DFT results

At the HSE06 ΔSCF on r²SCAN+rVV10 geometries level, a surface Hf atom (bonded to 6 O, and to O of the adsorbate; 1.6 Å below the adsorbate-free surface's top heavy atom; one of 2 alike) beside the adsorbed product of the step O-Ti(OiPr)3* + H2O → O-Ti(OH)(OiPr)2* + iPrOH (earlier: Ti(OiPr)4 binds at O-H and loses OiPr as iPrOH) on hydroxylated ($\bar{1}$11) face of monoclinic-phase HfO$_2$ bearing 2.3 terminal and 2.3 bridging OH groups per square nanometer (at a coverage of 0.76/nm²) (remark: its lab check passed, but had no case like this; its calibration, in a metal, may not carry over; the product may have lower forms; less sure for a transition metal in a compound) shows a core-level Hf 4f7/2 binding energy (from the vacuum level of the adsorbate-free surface, calibrated to one measured line) of 21.46 eV.